Computed values

monoclinic ZrO2 (P21/c), Cl on O's site next to Ga on Zr's site, charge +1, spin 1/2, on the O site with 3 Zr at a mean 2.09 Å, about C1 symmetry, nucleus: Zr with 7 O at 2.06 to 2.37 Å, 2.11 Å from the atom with the most spin by DD-PBE0 on HSE06 geometries (remark: this charge is never the stable one; the isotropic part is numerically unsure by about 3 MHz; the isotropic part lacks core polarization) → ⁹¹Zr isotropic hyperfine coupling constant 9.46 MHz
HZO (Pc), N_O-N_O, polar orthorhombic phase, Hf and Zr in alternate (001) planes, charge +1, spin 1/2, on the O site with 1 Hf and 2 Zr at a mean 2.11 Å and the O site with 1 Hf and 2 Zr at a mean 2.11 Å, about C1 symmetry, nucleus: Zr with 5 O at 2.05 to 2.22 Å and 2 N at 2.06 to 2.20 Å, 2.06 Å from the atom with the most spin by DD-PBE0 on HSE06 geometries (remark: the isotropic part is numerically unsure by about 3 MHz; the isotropic part lacks core polarization) → ⁹¹Zr isotropic hyperfine coupling constant 7.64 MHz